First-principles data

SCAN run on Ca2Pd4SiGeAs2 in Amm2 (remark: doubtful: it includes the strain energy of another functional's geometry) finished: mixing enthalpy with respect to I4mm CaPd2SiAs and I4mm CaPd2GeAs = -1.647 meV/atom